Formula & System & Functional & net atomic charge of Mg from Bader analysis, defect charge state +1 [e] & net atomic charge of Mg from Bader analysis, defect charge state -1 [e] \\
\hline
hexagonal lanthanum oxide & point defect Mg_La & r2SCAN meta-GGA & 1.75 & 1.74 \\